[hybrid DFT (HSE06)] intermetallic AgCu2Al4 (space group No. 166): mean atomic volume = 17 Å³/atom
[MACE-MPA-0 (machine-learned potential)] Li3Ge (lithium germanide) (space group No. 225): mean atomic volume = 15 Å³/atom
[hybrid DFT (HSE06)] CdHgS2 (space group Pna21): mean atomic volume = 26 Å³/atom
[SevenNet-0 (machine-learned potential)] ZnRb2F2I2 (space group No. 139): mean atomic volume = 29 Å³/atom
[DFT (PBEsol)] PtNiCo2W2Ti2 (space group No. 65), biaxial ε∥ = +1%, (001) plane: mean atomic volume = 13 Å³/atom
[DFT (PBEsol)] Ge2HgS2Te (space group No. 164), P = 3 GPa: mean atomic volume = 21 Å³/atom
[r2SCAN+rVV10] ZnCdPb2O2S2 (space group No. 156): mean atomic volume = 20 Å³/atom
[BEEF-vdW] intermetallic ScNi6Bi (space group No. 123): mean atomic volume = 14 Å³/atom